Computed values

According to r2SCAN+rVV10, Ni(001) in contact with berlinite-structured GaPO<sub>4</sub>(01−12) has an equilibrium interface separation d<sub>eq</sub> of 1.49 angstrom.
According to r2SCAN with HSE06 band edges, the AuMn–amorphous SiO<sub>2</sub> interface (remark: a learned potential made the glass; doubtful) has a Schottky barrier height for holes of 4.663 eV.